Calculations on a sheet of O1-cobalt(IV) oxide (N = 2 layers) with LDA yield a density of states within about 0.2 eV of the Fermi energy of 0.839 states/eV per atom, an electron spin polarization in an energy window around E_F of -53.99 % and a maximum local spin moment of 0.613 μ_B. With optB88-vdW, we obtain for the (100) surface of Lu2Pd2In (space group P4/mbm) (7.6 Å film) (remark: doubtful: the k-mesh, or the interpolation on it, may be too coarse) a density of states within about 0.2 eV of the Fermi energy of 0.672 states/eV per atom.